Computed values

KTlS5 in Cm, monoclinic / MACE-MPA-0 (machine-learned potential) / bulk modulus 7 GPa